{"compound": "Cs2NaVF6", "space_group": "#166", "system": "Va_{V}^× (site 2 of 2), supercell size: 40 atoms", "method": "PBEsol", "mean outward shift of the defect site's first shell of neighbours [Å]": 0.517, "largest shift of a host atom [Å]": 1.223}